Calculated properties

clean strained Si(001)-(2×1), ε_∥ = −3.0%, reaction Al (second layer) + Si (top layer) → Al (top layer) + Si (second layer) (direct exchange between the top two layers; the two bonded atoms swap places directly, with no adatom or vacancy to help), 2.22 nm² surface cell; transition-state theory on rev-vdW-DF2//r²SCAN+rVV10 (remark: not checked against measurements; its electronic state is in doubt; the reference surface relaxed to a lower form); log10(k/s⁻¹) at 400 °C: 7.0; log10(k/s⁻¹) at 600 °C: 8.5; log10(k/s⁻¹) at 800 °C: 9.5; log10(k/s⁻¹) at 1000 °C: 10.1
underdense amorphous InGaZnO4 of density 5.53 g/cm³, O atom (bonded to 1 In, 1 Ga and 1 Zn at 1.82 to 2.12 Å), quenched sample no. 1, free of defects; LAK on r²SCAN geometries (remark: such values missed their lab check; a learned potential made the glass); nuclear quadrupole coupling constant C_Q of ¹⁷O: 4.58 MHz
silicon (Si) in Fd-3m, cubic, shear plane (001), shear direction [100], remaining stresses zero; r2SCAN meta-GGA; lowest phonon frequency at 14% shear strain (small-supercell wavevectors, translational modes excluded, negative if imaginary): 4.18 THz; lowest phonon frequency at 21% shear strain (small-supercell wavevectors, translational modes excluded, negative if imaginary): 3.92 THz
hafnium oxide (HfO2) in Pca21, orthorhombic, Hf vacancy (VHf), q = -3, S = 1/2, approximately C1 symmetry; PBEsol on HSE06 geometries (remark: this charge is never the stable one; the electron may be partly the host's own); summed spin population Σρ(Hf): -0.01 electrons; summed spin population Σρ(O): 1.01 electrons
the Σ59 (553)[1-10] symmetric tilt grain boundary in rock-salt ZrN; DFT (PBEsol) (remark: not checked against measurements; the cut leaves faces that lie above the crystal's plain ones); interfacial work of separation: 3.78 J/m^2
bare Mo(110) substrate, ordered monolayer of the alkyne C14H26 (R-C≡CH → RCC* + ½ H2, R = dodecyl); optB88-vdW on rev-vdW-DF2 geometries (remark: not checked against measurements; a small difference, which magnifies errors); differential reaction energy per molecule from 3.58 to 4.09 molecules/nm² (negative = favorable): -4.0 eV; differential reaction energy per molecule from 4.09 to 4.77 molecules/nm² (negative = favorable): -4.5 eV
the transition state of the gas-phase reaction HfCp2Cl2 + SiH(OSiH3)3 → HfHCp2Cl + SiCl(OSiH3)3, singlet path; second reactant: a molecular model of a hydride; surface modeled: silica; ωB97X-D3(BJ); breaking hafnium–chlorine bond distance: 2.80 Å; Mayer bond index of the breaking Hf···Cl bond: 0.31; breaking silicon–hydrogen bond distance: 2.17 Å; Mayer bond index of the breaking Si···H bond: 0.17; distance between the Hf and H atoms of the bond being made: 1.86 Å; MBO of the forming Hf–H bond: 0.72
BaIn in Cmcm, orthorhombic, geometry optimized at the r²SCAN level, axis convention c < a < b; HSE06 hybrid DFT; specific Sharvin conductance, (001) plane: 0.123 ×10¹⁵ S/m²; specific Sharvin conductance, (100) plane: 0.115 ×10¹⁵ S/m²; specific Sharvin conductance, (010) plane: 0.104 ×10¹⁵ S/m²; specific Sharvin conductance, (110) plane: 0.118 ×10¹⁵ S/m²; specific Sharvin conductance, (101) plane: 0.129 ×10¹⁵ S/m²; specific Sharvin conductance, (011) plane: 0.123 ×10¹⁵ S/m²
ZrO2 (T phase, P42/nmc symmetry), cell relaxed to zero stress; r²SCAN+rVV10; crystal density: 6.094 g/cm^3; effective polar phonon wavenumber: 210 cm^-1
a-Si3N4 with 4.3 NH2/nm² and 4.3 NH/nm², (1,3-cyclohexadiene)(p-cymene)ruthenium adsorbed on a full inhibitor layer of acetylacetone (enol) (bound by Hacac + NH2* → C5H7O2* + NH3; 3.4 per nm²), less one molecule per cell,, 1.16 nm² slab cell, gas phase at 10 Pa; transition-state theory on r²SCAN+rVV10 (remark: not checked against measurements; crowded by its periodic images; one patch of a glass that a learned potential made; the slab has a lower form; with estimated vibrations); base-10 logarithm of the equilibrium fractional coverage of the intact adsorbate at 250 °C, without reactions: -7.5
parallel bilayer of H-WTe2 on H-MoTe2 in AbA AbA stacking, sites labeled bottom to top, uppercase for anions and lowercase for cations, strained to the same lattice parameter; optB86b-vdW (remark: not checked against measurements; sensitive to the choice of valence shells); relative stacking energy (AbA BcB set to zero): 87.87 meV per unit cell; interlayer spacing d (between the facing atomic planes): 4.174 Å
the reaction CH2C* → CHC* + H* on Ru(10-11); RPBE//rev-vdW-DF2; E_a from the adsorbed reactant: 0.46 eV
gas-phase insertion WH2Cp2 + SiCl2 → WH(SiHCl2)Cp2; ωB97M-V//ωB97X-D3(BJ) (remark: this method missed its lab check on activation energies); singlet TS enthalpy relative to isolated reactants (T = 298 K): 41.3 kJ mol⁻¹
gaseous Mo(SiCl3)F5; ωB97X-D3(BJ); permanent electric dipole moment (μ): 1.58 D
rhenium (Re) in P63/mmc, hexagonal, glide on (0001) with slip vector 1/3[1-100], ε_⊥ = −3% (tension positive), energies as enthalpies at the resulting constant normal stress; RPBE on r²SCAN geometries (remark: not checked against measurements); γ_us (normal relaxation only): 753 mJ/m²; generalised stacking fault energy at complete slip, with relaxation restricted to the normal direction: 221 mJ/m²
Cu_1 on clean MgO(100); rev-vdW-DF2 (remark: the same calculation in r2SCAN+rVV10 missed its lab check on metal adatoms); energy of adsorption from the free atom (negative for stable adsorption): -1.046 eV
gas-phase reaction Rh(EtCp)(chd) → Rh(cyclo[CH2CHCHCHCHCH]) + cyclo[C(CH2CH3)CHCH2CHCH], chd: 1,3-cyclohexadiene; PBE0-D3(BJ) (remark: a bond opens before this saddle, over an unknown barrier); magnitude of the imaginary frequency at the transition state: 1414 cm^-1; r(C···H) of the scissile bond in the transition structure: 1.426 Å; r(Rh···C) of the scissile bond in the transition structure: 3.015 Å; C-H separation at the saddle point for the nascent bond: 1.343 Å
SiO2 film on the Si(001) substrate, O atom (bonded to 2 Si at 1.62 to 1.65 Å with an angle of 137°; 2.2 Å from the defect's centre; 1.9 Å into the amorphous SiO2 from the interface) at a Si dangling bond (backed by three O) with added Cl (charge 0; 2.9 Å into the amorphous SiO2 from the interface) in a stack; HSE06 ΔSCF (remark: atoms' shifts narrowly missed their lab check; one small model of the interface); ΔBE(O 1s) vs. the interior mean of defect-free amorphous SiO2: -0.33 eV
elementary step CF2C(O)CHC(CF2)O* + * → CF2C(O)CHC(CF)O* + F* on Cu(111); rev-vdW-DF2 (remark: this method missed its lab check); E_a from the adsorbed reactant: 0.98 eV
5-layer stack of MoS2 in AbA BaB AcA CaC AcA stacking, stacking written from the bottom layer up, anion sites capitalized; r²SCAN+rVV10; in-plane lattice constant held at the single-layer value: 3.171 Å
methyl-terminated amorphous SiO2 with residual OH (2.8 Si-CH3 and 1.4 OH per nm²), a model of SiOCH, reaction pyrrole → NC4H4* + H* (by N-H scission, opening one of the surface's Si-O bonds), 1.45 nm² slab cell, gas phase at 10 Pa; transition-state theory on rev-vdW-DF2//r²SCAN+rVV10 (remark: this method missed its lab check on sticking probabilities; one patch of a glass that a learned potential made; the slab may have a lower form; with estimated vibrations); base-10 logarithm of the unimolecular rate constant from the adsorbed state in s⁻¹ at 250 °C: -6.6
Ti-site-substituted SrTiO3 in the perovskite structure (1 Zr per 4 f.u.), monodomain P4 phase in a (001) film, misfit strain u_m = -3%, pseudocubic axes a ≤ b, constant-strain conditions, T = 0 K; r²SCAN+rVV10 with PBEsol's Born charges and ε∞ (remark: this method missed its lab check; for one orientation of the dopants; the cell is polar, so this may be a frozen ferroelectric's response; omits the quantum motion that keeps real SrTiO3 non-polar); large-signal ε_r (E ⊥ film plane, ±1 MV/cm): 40.8; induced polarization along the film normal at E = 1 MV/cm (stiffer bias polarity): 3.38 μC/cm2; out-of-plane energy storage density at 1 MV/cm (stiffer polarity): 1.66 J/cm³
second intermediate in the aqueous cleavage of the Si-O bond of Si(OH)3-OGe(OH)3 (a cluster model of SiGe's oxide) by water (helped by H3PO4), 3 further explicit waters, etchant at 1 mol/L, associative path; at this point: adduct; ωB97M-V/SMD//B3LYP-D4; Si–O(leaving group) Wiberg bond index: 0.48; intrinsic atomic orbital partial charge on the central silicon atom: 1.87 e; charge of the departing O atom in the intrinsic atomic orbital basis: -0.93 e
α-Al2O3(0001) bearing 15.3 bridging OH groups per nm², after uptake of 1.5 HCl per nm², 1.37 nm² surface cell; r²SCAN+rVV10 (remark: from a provisional projection); pre-modification mean ICOHP of the back bonds to Al that survive, at surface O that becomes bonded to 1 added H: -5.18 eV; post-modification mean ICOHP of surviving back bonds to Al at surface O bonded to 1 added H: -3.91 eV